Computed values

| Formula | Symmetry | Case | Functional | Remark | Result |
|---|---|---|---|---|---|
| carbon | Fd3̄m, cubic | Sn_C–As_C pair | hybrid DFT (HSE06) | As_C–Sn_C(0) may not be converged | Eb for Fermi energy at the conduction band edge (energy cost of separating the pair) -2.34 eV; Eb for neutral pair from neutral constituents (energy cost of separating the pair) -2.34 eV |
| InNi₂SbZr₂ | I4̄2d, tetragonal | (112) slab, outermost layer 2 Zr, subsurface 2 Ni, from the bulk band edges | hybrid DFT (HSE06) | - | ionization potential (IP) 3.62 eV |
| orthorhombic copper germanium selenide | - | isolated Fe impurity | DFT (r2SCAN) | it replaces Ge; with a chemical potential of 0.0 eV for the replaced atom | solution enthalpy referenced to the pure solute element -0.20 eV |
| CaNi(CO3)2 | R-3 | (0001) surface, ending in half a plane of Ni over CO3 | r2SCAN+U | - | local magnetic moment of the topmost Ni atoms 1.65 μ_B |
| orthorhombic ruthenium diboride | - | (010) slab, outermost layer a half-occupied layer of Ru, subsurface B | DFT (r2SCAN) | - | specific surface energy 3.50 J m⁻² |
| clinopyroxene CaGe₂O₆Zn | C2/c, monoclinic | Sb_Ge | r2SCAN with HSE06 band edges | further charges may be stable | full width at half maximum of the emission band at 300 K for hole capture at charge -1 0.68 eV |
| ordered Mg₀.₂₅Zn₀.₇₅Se | I4̄2m, tetragonal | - | DFT (r2SCAN) | - | Zn–Se nearest-neighbor distance 2.45 angstrom; Mg–Se nearest-neighbor distance 2.56 angstrom |
| NbO₇V₂ | Pa3̄, cubic | - | r2SCAN+U | - | E_form -2.56 eV/atom |
| As₂MgO₈Zn₂ | P2₁/c, monoclinic | N_O, site 4e at 0.21 0.57 0.14 | r2SCAN with HSE06 band edges | further charges may be stable | unpaired-spin count for q = 0 1; unpaired-spin count for q = -1 0.00 |
| B2 MnNi | - | isolated Y impurity | DFT (r2SCAN) | it replaces Mn | solution energy E_sol at solute saturation 1.37 eV; solute relaxation volume 12.8 Å³ per solute atom |
| Ge₂N₂O | Cmc2₁, orthorhombic | C_N, in equilibrium with the phases into which the crystal would decompose | r2SCAN with HSE06 band edges | further charges may be stable | formation energy E_f of the defect with charge 0 for a Fermi level at the top of the valence band 2.50 eV; formation energy E_f of the defect with charge -1 for a Fermi level at the top of the valence band 5.03 eV |
| AlCrO₆Y₂ | P2₁/c, monoclinic | (101̄) slab, outermost layer 2 O, subsurface O, from the bulk band edges | r2SCAN+U | - | electron affinity 1.83 eV |